Substitutional K on the Si site (KSi) in disilicon dinitride oxide (Si2ON2) (Cmc21) was studied in HSE06, where its full width at half maximum of the emission band at 300 K for hole capture at charge -3 equals 0.68 eV. B2 HfRu (Pm-3m) (r2SCAN structure) was studied in r²SCAN + Boltzmann transport with a constant relaxation time (remark: this method missed its lab check on Hall coefficients for a constant mean free path), where its ordinary RH at 295 K (low-field limit, negative if electron-like) equals 4.65 ×10⁻¹⁰ m³/C. the bond scission of adsorbed CH2CHCCH that gives CHCHCCH* and H* on ruthenium (10-15) was studied in rev-vdW-DF2, where its C-H separation at the saddle point for the dissociating bond equals 1.60 Å, its imaginary frequency of the transition state (magnitude, rigid slab) equals 846 1/cm, its Q_ads^TS (Bader, net) equals -0.90 e and its ΔE_ZPE‡ for the forward reaction equals -0.16 eV. A surface Ir atom (bonded to 9 Ir, and to N of the adsorbate; 0.1 Å above the adsorbate-free surface's top heavy atom; one of 2 alike) beside intact adsorbed N2H4 on Ir(111) (clean surface) (coverage 0.98 per nm²) was studied in PBEsol ΔSCF on r²SCAN+rVV10 geometries, where its Ir 4f7/2 XPS peak position on a Fermi-referenced binding-energy scale calibrated with one measured line equals 60.72 eV and its Ir 4f7/2 CLS relative to the substrate component equals -0.09 eV. Within r²SCAN+rVV10, one argon atom on suspended defect-free graphene (in its physisorption well) is found to have a d⊥ from the sheet midplane of 3.32 Å, a Bader charge q on the Ar atom of 0.00 e, a distance from the guest Ar to the nearest C atom in the sheet of 3.54 Å, a maximum displacement of the membrane atoms of 0.02 Å and a total spin moment Ms of 0.00 Bohr magnetons. Within r²SCAN-D4/SMD//B3LYP-D4 with no outer waters and a literature proton hydration energy, the aqueous half-reaction [IrCl4(H2O)2] + e⁻ ⇌ [IrCl4(H2O)2]⁻ (remark: the same calculation in ωB97M-V/SMD missed its lab check; the method's mean absolute error on like measurements is 0.26 V) is found to have a standard electrode potential relative to the standard hydrogen electrode (SHE) of 0.98 V. Within r²SCAN-D4//PBE0-D3(BJ), the gas-phase reaction CoI2 → Co + I2 (remark: not checked against measurements; spin-orbit coupling is treated only roughly) is found to have a ΔrH(298 K) of 425.1 kJ mol⁻¹. Ru on Hf's site in monoclinic HfO2 (P21/c) (charge -1, spin 1/2, about C1 symmetry, nucleus: Hf with 7 O at 2.04 to 2.25 Å, 3.32 Å from the atom with the most spin) was studied in DD-PBE0 on HSE06 geometries (remark: hardly checked against measurements for such a metal; the isotropic part lacks core polarization), where its isotropic hyperfine coupling constant of ¹⁷⁷Hf equals 10.7 MHz and its b(¹⁷⁷Hf) in A∥ = a + 2b equals 0.59 MHz.